Simulation summary

PBEsol run on Ti7GaN2 in Fm-3m finished: ΔHf = -0.96 eV/atom
SOGGA run on ScHfRuPt in F-43m finished: ΔHf = -0.85 eV/atom
MACE-MPA-0 (machine-learned potential) run on KZnP in P63/mmc finished: ΔHf = -0.45 eV/atom
r²SCAN run on Cs2CoCl5F in I4mm, tetragonal finished: ΔHf = -1.61 eV/atom
SOGGA run on Li3TaS4 in P-43m, cubic finished: ΔHf = -1.09 eV/atom
PBEsol run on InGa5N6 in P3m1 (remark: doubtful: two programs disagree under PBEsol) finished: ΔHf = -0.45 eV/atom
BEEF-vdW run on Ti4PdPt3Ge4 in P-43m, cubic finished: ΔHf = -0.71 eV/atom
HSE06 run on Zr2InN in R-3m finished: ΔHf = -1.15 eV/atom
LDA run on In3Al3As5Sb in Cm, monoclinic (remark: doubtful: it includes the strain energy of another functional's geometry) finished: ΔHf = -0.28 eV/atom
LDA run on CuHg2ScSe4 in I-4, tetragonal (remark: doubtful: it includes the strain energy of another functional's geometry) finished: ΔHf = -0.56 eV/atom
mBEEF run on VPd2Cu in P4/mmm finished: ΔHf = -0.25 eV/atom
HSE06 run on MgCdGe2P4 in I-4, tetragonal (remark: doubtful: it includes the strain energy of another functional's geometry) finished: ΔHf = -0.26 eV/atom
r2SCAN+SOC run on NbTaC in P21/m, monoclinic finished: ΔHf = -0.68 eV/atom
AM05 run on RbCsAg4P2 in I-4m2, tetragonal finished: ΔHf = -0.15 eV/atom
r²SCAN run on TiCu5 in Cmmm finished: ΔHf = 0.01 eV/atom
PBEsol run on Ti6PdAs2 in P-62m, hexagonal finished: ΔHf = -0.71 eV/atom
r²SCAN run on Sc3SnTe2 in Immm finished: ΔHf = -1.15 eV/atom
HSE06 run on LiIn3Mn4Sn4 in I4mm, tetragonal finished: ΔHf = -0.07 eV/atom
PBEsol run on Zn2GeO4 in Imma, orthorhombic finished: ΔHf = -1.56 eV/atom
PBEsol run on Li3PS3 in R3m, rhombohedral finished: ΔHf = -0.94 eV/atom
BEEF-vdW run on SnZnSe2 in Cm, monoclinic finished: ΔHf = -0.49 eV/atom
mBEEF run on Al2SiS in I-42d, tetragonal finished: ΔHf = -0.46 eV/atom
MS-PBEl run on Pt2PdB in Imma, orthorhombic (remark: doubtful: it includes the strain energy of another functional's geometry) finished: ΔHf = -0.17 eV/atom
HSE06 run on NaCaScF6 in P3, trigonal finished: ΔHf = -3.80 eV/atom
PBEsol run on Cd5SSeTe3 in R3m, rhombohedral finished: ΔHf = -0.44 eV/atom
PBEsol run on In2S3 in C2/m, monoclinic finished: ΔHf = -0.58 eV/atom; vs experiment: In2S3 (SOL-A): formation enthalpy -85 kcal/mol (298 K)
PET-OMAD-S (machine-learned potential) run on Be3Zn2SeTe4 in R3m, rhombohedral finished: ΔHf = -0.42 eV/atom
r2SCAN+SOC run on Sc2ZrAuCu2Al3 in Amm2, orthorhombic finished: ΔHf = -0.58 eV/atom
rev-vdW-DF2 run on Pd5SnSe2 in I4/mmm, tetragonal (remark: doubtful: it includes the strain energy of another functional's geometry) finished: ΔHf = -0.29 eV/atom
HSE06 run on CuTlTe2 in I-42d finished: ΔHf = -0.23 eV/atom; vs experiment: CuTlTe2 (phase not stated): formation enthalpy -72.6 kJ/mol (298 K, EMF)
r²SCAN run on LiCaAs in P-6m2 finished: ΔHf = -1.08 eV/atom
r2SCAN+D4 run on Cd2Zn2SeTe3 in Cm, monoclinic (remark: doubtful: it includes the strain energy of another functional's geometry) finished: ΔHf = -0.58 eV/atom